1. monoclinic Ir3Ru (C2/m, #12), neutral Ru antisite on the Ir site (RuIr) (site 3 of 3), 32-atom cell, Ir-rich: r2SCAN-L (remark: doubtful: it includes the strain energy of another functional's geometry) formation energy 0.03 eV
2. MoTa7, film, in (100) orientation,, about 9 Å thick ({110} on the underlying cubic axes), with W for the outermost Mo: DFT-HSE06 calculated Eg 0.00 eV